{"formula": "TaSi3C4 (11-20) surface", "sg": "P3m1", "case": "6.3 Å slab", "xc": "DFT (r2SCAN)", "remark": "doubtful: it includes the strain energy of another functional's geometry", "surface energy [J/m2]": 2.3}
{"formula": "ZnCd2S3", "sg": "Imm2", "case": "neutral Zn-site vacancy (V_Zn), simulation box of 30 atoms", "xc": "r²SCAN+D4", "remark": "doubtful: the moment doesn't fit the electron count, so bands are partly filled on this k-mesh", "net spin moment of the cell [μB]": 1.302, "largest spin moment on one atom [μB]": 0.172}
{"formula": "ordered GeS0.5Se0.5", "case": "sheet", "xc": "DFT (r2SCAN)", "ionization energy [eV]": 4.4}
{"formula": "boron monophosphide (11-20) surface", "sg": "R-3m", "case": "9.7 Å slab", "xc": "DFT (PBEsol)", "electron affinity [eV]": 5.0}
{"formula": "TaAgS3 (001) surface", "sg": "Pnma", "case": "6.1 Å slab", "xc": "DFT (PBEsol)", "ionization energy [eV]": 5.6}
{"formula": "ZnAgLi6", "sg": "R-3m", "xc": "DFT (PBEsol)", "density of states within about 0.2 eV of the Fermi level [states/eV per atom]": 0.441, "elastic constant C11 [GPa]": 44.40, "elastic constant C12 [GPa]": 20.31, "elastic constant C13 [GPa]": 13.88, "elastic constant C33 [GPa]": 51.49, "elastic constant C44 [GPa]": 5.96}
{"formula": "SnCoRu2", "sg": "Fm-3m", "xc": "DFT (PBE)", "density of states within about 0.2 eV of the Fermi level [states/eV per atom]": 1.589, "mean Fermi velocity [10⁵ m/s]": 2.046, "spin polarisation near the Fermi level [%]": -32.76, "largest spin moment on one atom [μB]": 1.943}
{"formula": "ordered NbMo0.5W1.5", "sg": "P3m1", "xc": "DFT (PBEsol)", "density of states within about 0.4 eV of the Fermi level [states/eV per atom]": 0.515}
{"formula": "Ga3In2N2As3", "sg": "Imm2", "xc": "rSCAN", "computed band gap [eV]": 0.0}
{"formula": "SnGeSi (11-20) surface", "sg": "P3m1", "case": "d_slab = 4.2 Å, hydrogen termination", "xc": "DFT (PBEsol)", "electron affinity [eV]": 3.1}
{"formula": "Sn2ZrS6", "sg": "C2/m", "case": "sheet, 2-layer", "xc": "DFT-LDA", "electron affinity [eV]": 6.0}
{"formula": "rock-salt nickelous oxide (001) surface", "case": "6.1 Å slab", "xc": "DFT (PBEsol)", "remark": "doubtful", "work function [eV]": 4.2, "lab value": "NiO (NaCl type, Fm-3m): work function 5.55 eV"}
{"formula": "ordered NiGe0.5Si0.5", "sg": "Pmn21", "xc": "MACE-MPA-0 (machine-learned potential)", "shear modulus (Hill average) [GPa]": 63.50, "Young's modulus (Hill average) [GPa]": 166.6}
{"formula": "Al2GaSb2As (100) surface", "sg": "Imm2", "case": "8.6 Å slab", "xc": "PBE+D3", "computed band gap [eV]": 1.0}
{"formula": "ordered Cs0.5Rb0.5O (100) surface", "sg": "Imm2", "case": "10.5 Å slab", "xc": "HSE06@PBE", "computed smallest direct gap [eV]": 2.402}
{"formula": "Ti2O3", "sg": "R-3c", "case": "(0001) surface, 11.5 Å film", "xc": "DFT (PBE)", "work function [eV]": 3.0, "lab value": "Ti2O3 (R-3c): work function 3.9 eV (single crystal, (10-12) face, UHV cleaved)"}